Simulation summary

Calculations on orthorhombic In6AlPAs6 (No. 44) with PBEsol0 yield a calculated largest E_g near the Fermi energy of 1.390 eV and a calculated occupied-unoccupied gap of 1.390 eV.
Calculations on Pb2AuI7 (P-1) with r2SCAN yield an a-axis length of 4.642 Å, a lattice parameter b of 7.678 Å, a c-axis lattice parameter of 12.46 Å, a volumetric mass density of 6.075 g/cm³, an average nearest-neighbor distance of 2.927 Å and a shortest interatomic contact of 2.655 Å.
With r2SCAN+SOC, we obtain for a (010)-oriented surface of monoclinic Si3CSn2 (No. 8) (d_slab = 5.8 Å) a work function Φ of 4.9 eV.
Calculations on Ni incorporated on the Au sublattice in hexagonal BaAuCu (No. 187) (substituted fraction x = 1/8) with LDA (remark: doubtful: it includes the strain energy of another functional's geometry) yield a substitution energy E_sub of 1.6 eV.